Computed values

compound; space group; case; theory; remark; result
SrLa2Nb2O9; I4/mmm; -; LAK; doubtful: it includes the strain energy of another functional's geometry; formation energy -3.45 eV per atom
RuO₄; C2/c; -1% (100) biaxial strain; rev-vdW-DF2; -; volume 15.1 Å³ per atom